DFT results

| Formula | Case | Method | Remark | Log10 of the rate constant in cm³ molecule⁻¹ s⁻¹ (100 °C, high-pressure limit) | Log10 of the rate constant in cm³ molecule⁻¹ s⁻¹ (200 °C, high-pressure limit) | Log10 of the rate constant in cm³ molecule⁻¹ s⁻¹ (300 °C, high-pressure limit) | Log10 of the rate constant in cm³ molecule⁻¹ s⁻¹ (400 °C, high-pressure limit) |
|---|---|---|---|---|---|---|---|
| the gas-phase ligand exchange SiH2I2 + Si(CH3)3(N(CH3)2) → SiH2IN(CH3)2 + SiI(CH3)3 | - | transition-state theory with Eckart tunneling on PBE0-D3(BJ)//ωB97X-D3(BJ) | not checked against measurements | -29.6 | -26.9 | -25.2 | -23.9 |
| gas-phase abstraction Pt(CH3)2(cod) + Br → Pt(CH2)(CH3)(cod) + HBr | cod: 1,5-cyclooctadiene | transition-state theory with Eckart tunneling on r2SCAN-D4//ωB97X-D3(BJ) | not checked against measurements | -10.7 | -10.6 | -10.7 | -10.8 |
| gas-phase reaction Hf(MeCp)2(CH3)2 + Si(OH)2(OSiH3)2 → Hf(OSi(OH)(OSiH3)2)(MeCp)2(CH3) + CH4 | second reactant: a molecular model of a geminal silanol; surface modeled: silica | transition-state theory with Eckart tunneling on PBE0-D3(BJ)//ωB97X-D3(BJ) | not checked against measurements; overstated, as the saddle lies below the reactants | -17.9 | -18.0 | -18.1 | -18.1 |
| protonolysis reaction WBr5 + (CH3)2NNH2 → W(CH3N(CH3)NH)Br4 + HBr in the gas phase | - | transition-state theory with Eckart tunneling on r2SCAN-D4//ωB97X-D3(BJ) | the same calculation in ωB97M-V missed its lab check on rates; overstated, as the saddle lies below the reactants; strong spin-orbit coupling is left out | -12.3 | -13.1 | -13.6 | -13.9 |